Computed values

| Compound | Space group | System | Theory | Remark | Result |
|---|---|---|---|---|---|
| ZnAl<sub>2</sub>ZrN<sub>4</sub> | Pc, no. 7 | - | r2SCAN | - | modulus of rigidity 79 GPa; modulus of elasticity in tension 206 GPa |
| ZnSiO<sub>3</sub> ilmenite | - | fluorine substituting for oxygen (FO) | a hydrogen-like model (on r2SCAN's band mass) | a hydrogen-like estimate | HSE06-calculated depth ΔE of the deepest defect level from the closer of E<sub>c</sub> and E<sub>v</sub> 0.03 eV; HSE06 donor transition level of the dopant below the conduction-band minimum 0.03 eV |